wurtzite CdSe in P63mc, C on Se's site; DD-RSH-CAM; d_min(C–Cd), q = -1 2.20 angstrom; off-centre displacement of the C atom at charge -1 0.05 angstrom; d_min(C–Cd), q = -2 2.15 angstrom; off-centre displacement of the C atom at charge -2 0.01 angstrom